Calculated properties

We ran DFT-HSE06 on the O self-interstitial in baddeleyite-type hafnium dioxide (spin magnetic moments of 0 and 1 μB in charge states 0 and -1, respectively) (remark: a lower electronic state was found; one charge is never the lowest (negative U); from an extrapolated curve; such values missed their lab check) and found that its reorganization energy in charge state -1, from the optimized geometry of charge state 0 is 3.96 eV.